First-principles data

Task: estimate the r²SCAN+rVV10 with HSE06 band edges result for I23 Bi12SiO20(110) on I4/mcm BaTe2(112).
Answer: CBM of the film relative to the substrate -0.48 eV

Task: estimate the r²SCAN+rVV10 with HSE06 band edges result for a CaSnF6(11-20)/PbS(100) stack (remark: this method missed its lab check).
Answer: CBM of the film relative to the substrate 0.44 eV

Task: estimate the r²SCAN+rVV10 with HSE06 band edges result for an Ag2O3(110)/CaAgAs(10-10) stack.
Answer: CBM of the film relative to the substrate -0.26 eV

Task: estimate the r²SCAN+rVV10 with HSE06 band edges result for a PbBrF(001)/GaGeTe(0001) stack (remark: this method missed its lab check).
Answer: CBM of the film relative to the substrate -0.53 eV